Crystal; Space group; Method; Magnetic moment [μB per atom]
Cu7Ag16LiP8S32; I-4; r²SCAN; 0.00
Cr2Ta2O11; R-3m; r2SCAN+U+rVV10; 0.00
Hf3Se2; I4/mmm; r2SCAN+rVV10; 0.00
Ni4Sb3Te5; R3; r2SCAN+rVV10; 0.00
AgCd2AlS4; I-42m; PBEsol; 0.00
Ga4Cu9Ca; I4/mcm; r²SCAN; 0.00
VNi5Cu2; I4/mmm; r²SCAN; 0.00
Ir2TaTe2; Pbam; r2SCAN+rVV10; 0.00